Simulation summary

[LDA] Ba1 Ga2 Mg1 Zn2 (space group P-3m1, no. 164), (11-20) surface plane, t_film = 8.8 Å (remark: doubtful: it includes the strain energy of another functional's geometry): surface formation energy = 0.88 J m-2
[HISS] InAl2As3 (space group Pmn21), (010) surface, 12.4 Å film (remark: doubtful: it includes the strain energy of another functional's geometry): surface formation energy = 0.67 J m-2
[PBEsol] Ag3 Pt1 (space group Pm-3m, no. 221), Mg_Ag center, 1/24 substitution: energy of substitution = -1.59 eV
[LDA] Cd1 Hg2 Se5 Zn2 (space group I-4m2, no. 119), (100) surface plane, t_film = 6.3 Å (remark: doubtful: it includes the strain energy of another functional's geometry): surface formation energy = 0.42 J m-2
[PBEsol] Nb3WMo4 (space group P4/mmm), Ti substituting for W, 1 in 4 (remark: doubtful): energy of substitution = -0.24 eV
[HISS] Mg1 Pd6 Ta1 (space group P4/mmm, no. 123), neutral V_Ta center, 32-site supercell: DOS near EF (about ±0.4 eV) = 0.480 states/eV per atom
[r²SCAN+rVV10] Ca1 Ir1 Mg4 (space group Pmma, no. 51), Fe_Ir center, 1/4 substitution: DOS near EF (about ±0.4 eV) = 0.508 states/eV per atom, spin polarization P close to the Fermi level = -3.68 %, net spin magnetization integrated over the cell = 2.507 μB, highest spin magnetic moment among all atomic sites = 2.779 μB
[PET-OMAD-S (machine-learned potential)] Au1 Ba1 Bi1 Se3 (space group P2_1/m, no. 11): ΔEf = -0.82 eV per atom
[PBEsol] Ca2 Ir3 V1 (space group P6_3/mmc, no. 194): lowest optical phonon frequency at Γ (imaginary shown as negative) = 72.17 cm^-1
[LAK] Ge2 S7 Se1 Si1 Sn1 (space group P1, no. 1) (remark: doubtful: it includes the strain energy of another functional's geometry): ΔEf = -0.52 eV per atom
[HISS] Pd5 Pt4 Zn4, (110)-oriented slab, approximately 14 Å thick, indexed in the ordered unit cell, with Ir on the outermost Pt sites: calculated band gap = 0.00 eV
[r2SCAN] Al3 N4 Ti1 (space group I4/mmm, no. 139), (100) surface plane, t_film = 6.2 Å: work function φ = 1.96 eV
[HSE06] VAl12 (space group Im-3), Hg substituting for Al, 1 in 24: energy of substitution = 0.73 eV
[r2SCAN] Cu1 Sc5 Zn4 (space group P4/mmm, no. 123): a-axis length = 3.307 Å, unit cell dimension c = 16.62 Å
[MACE-MPA-0 (machine-learned potential)] Ba1 O6 Sn1 Sr1 Ti1 (space group F-43m, no. 216): shear modulus (VRH average) = 93.84 GPa, VRH-averaged elastic modulus E = 233.0 GPa, Γ-point frequency of the computational cell's topmost phonon branch = 742.2 cm^-1, Hill-averaged Poisson ratio = 0.242, longitudinal wave velocity of the polycrystalline aggregate = 6.748 km s⁻¹, polycrystalline shear wave velocity = 3.938 km s⁻¹
[PET-OMAD-S (machine-learned potential)] Au2 Pd5 Te1 (space group I4/mmm, no. 139) (remark: without LO-TO splitting): highest phonon wavenumber at q = 0 (without LO–TO splitting) = 190 cm^-1
[r2SCAN] Ag1 In3 Pt2 Y3 (space group P-62m, no. 189), (10-10) surface plane, t_film = 6.7 Å: surface formation energy = 1.42 J m-2
[PBEsol] Nb2RuAl3 (space group P63/mmc): elastic tensor component C44 = 107.8 GPa, Γ-point frequency of the computational cell's topmost phonon branch = 525.3 cm^-1, Hill-averaged Poisson ratio = 0.274, longitudinal wave velocity of the polycrystalline aggregate = 6.751 km s⁻¹, polycrystalline shear wave velocity = 3.769 km s⁻¹, ΘD (elastic) = 503.8 K
[PBEsol] Cu4 Pd1 Pt5 (space group P4/mmm, no. 123): lowest optical phonon frequency at Γ (imaginary shown as negative) = 41.59 cm^-1
[rev-vdW-DF2] Ge2 La1 Pt1 (space group Cmcm, no. 63), (001) surface plane, t_film = 11.0 Å: work function φ = 3.86 eV
[HSEsol] Be3HgMg2Te6 (space group Cm): direction-averaged hole mass mh (harmonic mean) = 0.419 m0
[HSE06] As1 Rh1 S1 (space group P2_13, no. 198): calculated band gap = 1.99 eV; vs lab value: As1 Rh1 S1 (phase not stated): band gap 1.2 eV
[r2SCAN] Ca1 Cu1 Ge2 Pt1 (space group I-4m2, no. 119), (100) surface plane, t_film = 6.3 Å (remark: doubtful): DOS near EF (about ±0.2 eV) = 0.597 states/eV per atom
[LDA] Cu1 Ga5 Ti4 (space group P4/m, no. 83), (110) surface plane, t_film = 4.4 Å (remark: doubtful: it includes the strain energy of another functional's geometry): surface formation energy = 2.25 J m-2